When CrRh2Sn in I4/mmm (-2% uniaxial strain along [110]) is calculated with DFT (PBEsol), the electronic DOS in a window of about ±0.4 eV centered on the Fermi energy is 0.544 states/eV per atom, the largest normal-mode wavenumber at the simulation cell's Brillouin-zone center is 264.8 1/cm, the highest spin moment of any atom is 2.634 μB, the E(ε) − E(0) is 4.812 meV/atom and the longitudinal stress in uniaxial tension (+) or compression (−) is -5.565 GPa.
We ran rVV10 on Ti4ZrS5Se5 in P3m1 and found that its electronic DOS in a window of about ±0.4 eV centered on the Fermi energy is 0.362 states/eV per atom.
We ran BEEF-vdW on LaNi4Ge in Cmmm, No. 65 and found that its electronic DOS in a window of about ±0.4 eV centered on the Fermi energy is 0.691 states/eV per atom.
We ran DFT-LDA on Ba3Au2Cu2As4 in P-3m1, No. 164 and found that its electronic DOS in a window of about ±0.4 eV centered on the Fermi energy is 0.442 states/eV per atom.
We ran HSE06 hybrid DFT on BaCaSb in P4/nmm, No. 129 (remark: doubtful: the average over energy may be far from the value at the Fermi level itself, and can even change the other way) and found that its electronic DOS in a window of about ±0.4 eV centered on the Fermi energy is 1.043 states/eV per atom.
When CuNiO2 in C2/m, No. 12 is calculated with DFT-LDA, the electronic DOS in a window of about ±0.4 eV centered on the Fermi energy is 0.547 states/eV per atom, the spin polarization near EF is 25.02 % and the highest spin moment of any atom is 0.836 μB.
We ran HSE06 hybrid DFT on rutile iridium dioxide and found that its electronic DOS in a window of about ±0.4 eV centered on the Fermi energy is 0.383 states/eV per atom.
We ran DFT-LDA on Zn3CoN in P4/mmm, No. 123 and found that its electronic DOS in a window of about ±0.4 eV centered on the Fermi energy is 0.473 states/eV per atom, its spin polarization near EF is -6.73 % and its highest spin moment of any atom is 0.392 μB.